Computed values

RuCo₄Si₁₀ (ruthenium cobalt silicide) in Immm, No. 71 by DFT-LDA → density of states within about 0.4 eV of the Fermi level 0.427 states/eV per atom
W₃NbS₄Te₄ in P3m1, No. 156, +1.2% (0001) biaxial strain by PBE+D3(BJ) (remark: doubtful) → density of states within about 0.4 eV of the Fermi level 0.250 states/eV per atom
ordered Ni₂Ge₀.₇₅Si₀.₂₅ in Imm2, No. 44, under 12 GPa by RPBE → density of states within about 0.4 eV of the Fermi level 0.505 states/eV per atom
ordered Zr₀.₂₅Ti₁.₇₅N in Amm2, No. 38, -1% [001] uniaxial strain by GGA-PBE → density of states within about 0.4 eV of the Fermi level 0.530 states/eV per atom, energy relative to the unstrained cell 1.401 meV/atom, uniaxial stress, positive in tension -3.603 GPa